[DFT-r2SCAN] PbZrN2 (space group R-3m) (remark: doubtful: two programs disagree under PBEsol): lowest optical phonon at the zone centre (negative if imaginary) = -115.4 cm⁻¹